DFT results

Formula & Space group & Case & Method & Remark & Result \\
\hline
Sr₂Au & Pnnm & (010) plane strained biaxially by +1.2% & GGA-PBEsol & - & DOS within ~0.2 eV of E_F 0.584 states/eV per atom; total energy per atom referenced to zero strain 1.151 meV/atom; average in-plane stress (σ_xx + σ_yy)/2 (tensile > 0) 0.315 GPa \\
Au₅Al & P4/mmm & - & r²SCAN & - & DOS within ~0.2 eV of E_F 0.262 states/eV per atom; orientationally averaged unscreened plasma frequency 7.151 eV; ħω_p,ab 7.516 eV; mean ρ_0 × λ over crystal directions 11.19 10⁻¹⁶ Ω m²; in-plane ρ_0 × λ (⊥ c) 10.29 10⁻¹⁶ Ω m²; (ρλ)_c 13.54 10⁻¹⁶ Ω m² \\
Nb5Mo3 & P4/mmm & +2% biaxial strain in the (100) plane & r²SCAN & - & DOS within ~0.2 eV of E_F 0.827 states/eV per atom; total energy per atom referenced to zero strain 16.77 meV/atom; average in-plane stress (σ_xx + σ_yy)/2 (tensile > 0) 7.290 GPa \\
WCoPt & Imm2 & - & GGA-PBEsol & - & DOS within ~0.2 eV of E_F 0.782 states/eV per atom; mean carrier speed at the Fermi energy 3.983 10⁵ m/s \\
Mo₃Cu & Cmmm & - & GGA-PBEsol & - & DOS within ~0.2 eV of E_F 0.597 states/eV per atom; mean carrier speed at the Fermi energy 6.132 10⁵ m/s; G_H 88.79 GPa; Young's modulus (Voigt–Reuss–Hill average) 237.4 GPa; isotropic Poisson ratio (VRH) 0.337; isotropic aggregate V_P 5.987 km s⁻¹ \\
Ge₃Sn₆C & R3m & at p = 3 GPa & GGA-PBEsol & - & DOS within ~0.2 eV of E_F 0.152 states/eV per atom \\
Ba₂AuCu₂ & R3̄m & - & r2SCAN+SOC & doubtful & DOS within ~0.2 eV of E_F 0.667 states/eV per atom \\
Zr₄TiCu & P4/mmm & - & WC & - & DOS within ~0.2 eV of E_F 1.291 states/eV per atom \\
CrMn₂Ga & Fm3̄m & (001) plane strained biaxially by +1.2% & DFT-LDA & - & DOS within ~0.2 eV of E_F 1.084 states/eV per atom; mean carrier speed at the Fermi energy 2.390 10⁵ m/s; spin polarisation near the Fermi level -40.96 %; maximum local spin moment 3.175 Bohr magnetons \\
Ti₃V & Cmcm & - & HSE & - & DOS within ~0.2 eV of E_F 0.695 states/eV per atom \\
Ti2SSeTe2 & R3m & on the lattice of Mo2SSeTe2 & rVV10 & - & DOS within ~0.2 eV of E_F 0.833 states/eV per atom \\
CaZnGa₂Al & I4̄m2 & (001) plane strained biaxially by +3% & BEEF-vdW & - & DOS within ~0.2 eV of E_F 0.273 states/eV per atom; average in-plane stress (σ_xx + σ_yy)/2 (tensile > 0) 2.912 GPa \\